Computed values

AlPS2Se2 in No. 1; AFQMC; cohesive energy Ec: 3.647 eV per atom
AgAlS2 in No. 166; AFQMC; cohesive energy Ec: 4.015 eV per atom
C3H12GaN in No. 160; AFQMC; cohesive energy Ec: 3.566 eV per atom
LiAgAlInS4 in No. 82; AFQMC; cohesive energy Ec: 3.899 eV per atom
Ca2HFBr2 in P-4m2; AFQMC; cohesive energy Ec: 4.026 eV per atom
AgGaO2 in No. 156; AFQMC; cohesive energy Ec: 4.201 eV per atom
BiInS3 in No. 160; AFQMC; cohesive energy Ec: 3.414 eV per atom
C3H12AlN in No. 160; AFQMC; cohesive energy Ec: 3.633 eV per atom